Calculations on an O atom (bonded to 3 Ga at 1.87 to 2.06 Å) in amorphous Ga-Zn oxide (Ga:Zn = 5:1) (defect-free, quenched sample 3) with LAK on r²SCAN geometries (remark: such values missed their lab check; a learned potential made the glass) yield a C_Q(¹⁷O) of 4.71 MHz.

Calculations on a gas-phase ligand-exchange intermediate (reactants IrCl(CO)3 + SiH2Cl2, products IrH(CO)3 + SiHCl3) (S = 0, has the new Ir–H bond and the Ir–Cl bond to be cleaved, lacks the other reacting bonds) with ωB97X-D3(BJ) yield a r(Si–Cl) for the bond made in the reaction of 3.06 Å and a Mayer bond order of the Si–Cl bond formed in the reaction of 0.12.

With r²SCAN + T-matrix and Boltzmann transport, we obtain for substitutional I in Ge-I (defects of charge +1 at 1 × 10²⁰ cm⁻³, no scattering by free electrons or holes) (remark: this method missed its lab check on dopants that give free carriers; rough, as its electronic state depends on the k-points; sensitive to a small gap between the defect's levels) a reduction in lattice thermal conductivity at 300 K of 56 % and a thermal resistivity increment ΔW (300 K) of 21 m K/kW.

Calculations on the Mg–vacancy complex (Mg_B–V_N) in BN (F-43m) (charge -1, spin 1/2, about Cs symmetry, nucleus: N with 4 B at 1.54 to 1.58 Å, 1.54 Å from the atom with the most spin, mean of 2 alike) with hybrid DFT (HSE06) yield a ¹⁴N Fermi contact hyperfine constant of 6.54 MHz, a ¹⁴N dipolar HFCC A_dip (A∥ = A_iso + 2A_dip) of 1.77 MHz, a ¹⁴N nuclear quadrupole coupling constant of 0.19 MHz, an electric field gradient asymmetry parameter of 0.51, a net unpaired spin inside the atomic Voronoi polyhedron of 0.029 electrons and a local s-channel spin population (PAW-sphere projection) of 0.002 electrons.

With optB88-vdW//rev-vdW-DF2, we obtain for CH2CHC(ads) → CHCHC(ads) + H(ads) on Al/Cu-terminated θ-CuAl2(101) (remark: the same calculation in rev-vdW-DF2 missed its lab check; the surface itself rearranges) a forward barrier Ea,fwd, referenced to the adsorbed reactant of 1.21 eV.

Calculations on an O vacancy with one H 3.8 Å away (charge 0; as H on metal; the missing O was bonded to 1 In and 2 Zn; the metals nearest to the vacant site are Zn at 1.8 Å, In at 1.9 Å, Zn at 2.1 Å, Zn at 2.5 Å and Zn at 3.2 Å) in low-density amorphous structure of InGaZnO4 at 5.24 grams per cubic centimetre with DFT (r2SCAN) (remark: not checked against measurements; a learned potential made the glass; this form is never the stable one in HSE06) yield a second-moment width √M2 of the full In, Ga and H ESR hyperfine envelope of 97.8 mT, a square root of the second central moment of the full EPR spectrum due to In, Ga and H hyperfine interactions without the nucleus contributing most of 11.9 mT and a spin participation ratio (as a fraction of a cell of about 170 atoms) of 0.056.

With r²SCAN with HSE06 band edges, we obtain for the Au interstitial in orthorhombic perovskite PbZrO3 (Pbam) (remark: a lower state may be missing; spin-orbit coupling matters here, and is left out; less sure for a partly filled d or f shell; the carriers may be the host's own; the host's gap is unsure) a transition level (1+/3+) above Ev of 1.12 eV, a transition level (1+/3+) below Ec of 2.73 eV, a transition level (1−/1+) above Ev of 2.69 eV and a transition level (1−/1+) below Ec of 1.16 eV.

With DFT (r2SCAN), we obtain for the C–vacancy complex (C_i–V_Li) in Al3Li (Pm-3m) (remark: probably only metastable against splitting into two defects) a point-defect relaxation volume from a 216-site supercell calculation of -0.1 Å^3, a shortest defect–Al distance of 1.98 Å, a d(C–vac) of 1.99 Å and a net atomic charge of the C defect atom from Bader analysis of -3.11 e.

With RPBE//rev-vdW-DF2, we obtain for CO adsorbed on Mo(110) precovered with 11.6 C per nm² (1.12 nm² cell) (remark: the same calculation in rev-vdW-DF2 missed its lab check on clean surfaces; the surface itself rearranges; the layer rearranges into a lower form than its reference; the search may have missed a lower arrangement of the layer; may include a further rebuilding of the surface) a chemisorption or physisorption energy (negative if bound) of -1.29 eV and a change in adsorbate binding energy from the clean surface (positive = weakened, negative = strengthened) of 0.16 eV.

Calculations on the reaction SiH2Cl2(g) + H* → SiH2Cl* + HCl(g) (exchange with a surface group; the molecule's Cl atom bonds to the surface group's H atom, and the rest of the molecule stays on the surface) at a surface In atom on H-covered InN(0001) surface (H-covered to 0.75 monolayer, 1.30 nm² periodic surface cell) with ωB97M-V//r²SCAN+rVV10 (remark: not checked against measurements; other bonds change too) yield an activation barrier from an intermediate of 1.67 eV, a transition-state energy relative to the separated reactants of 0.32 eV, an activation energy of the reverse reaction starting from an intermediate of 1.13 eV and an overall reaction barrier, maximum energy rise from any state to a subsequent state, including product desorption of 1.86 eV.

Calculations on one adsorbed V atom on the bare (10-10) surface of GaN with r²SCAN+rVV10 (remark: a lower site may have been missed; functionals disagree on its spin) yield a d_min(adatom–N) at the saddle point of the lowest-energy hopping path of 1.96 Å, a zTS − z_top(clean) for the lowest-barrier hop of 1.60 Å, a q_Bader at the saddle point of the easiest hop of 0.87 e and an absolute Hirshfeld spin moment of the adatom at the saddle point of the easiest hop of 2.99 μ_B.

With TASK on r²SCAN geometries, we obtain for BAs (F-43m) with O on 1.56% of the As sites (5.7×10²⁰ cm⁻³) (periodic array of neutral dopants, at the undoped r2SCAN lattice, site symmetry mm2, no spin-orbit coupling) (remark: not checked against measurements; another form is close in energy, and other methods may prefer it) a shift on doping of the fourth-lowest level into which the valence band edge splits (majority spin) of 0.778 eV and a spectral weight of the fourth-lowest level into which the valence band edge splits (majority spin) of 7 %.

With DFT (r2SCAN), we obtain for an Mg atom inserted into amorphous Si4O5N2 (charge state 0, averaged over cells) (remark: a learned potential made the glass) a Q_Bader(Mg) at the initial minimum of the migration path of 1.75 e, a total spin magnetic moment at the initial NEB endpoint of 0.0 μ_B, a d_min(Mg–X), X = any atom, migration initial state of 1.99 Å and a strain energy of the amorphous host at the initial state of the hop of 5.72 eV.

With DFT (r2SCAN), we obtain for an O vacancy (charge +2) in amorphous oxide with a metal composition of In:Ga:Zn = 2:3:1 (remark: not checked against measurements; a learned potential made the glass; with the core hole its sign may differ; some sites include a lasting rearrangement of the glass) a site-to-site 1σ variation in the initial-state O 1s CLS for 36 sites, each an average over O within 4 Å of the defect, relative to the same atoms without the defect of 0.15 eV.

Calculations on the La–W complex (La_Hf–W_Hf) in ordered Hf0.5Zr0.5O2 (Pc) (polar orthorhombic phase, Hf and Zr in alternate (001) planes, charge -2, spin 3/2, about C1 symmetry, nucleus: O with 1 W at 2.08 Å, 2 Zr at 2.10 to 2.14 Å and 1 La at 2.29 Å, 2.08 Å from the atom with the most spin) with r²SCAN on HSE06 geometries yield an oxygen-17 quadrupole coupling constant (QCC) of 2.38 MHz and a net unpaired spin inside the atomic Voronoi polyhedron of 0.088 electrons.

With r²SCAN+rVV10, we obtain for a 4-atom Zn cluster on bare InP(110) (lowest flat-lying form) (remark: the flat form isn't level) a closest Zn···Zn contact within the cluster of 2.52 Å, a shortest interatomic distance to P in the surface of 2.37 Å, a sum of the Bader charges of the cluster atoms of 0.70 e, a Σm_Hirshfeld over the cluster atoms (spin only) of 0.0 μ_B and a cluster–support adhesion energy, E_adh (gas-phase cluster fixed in the adsorbed geometry as reference, positive for binding) of 4.09 eV.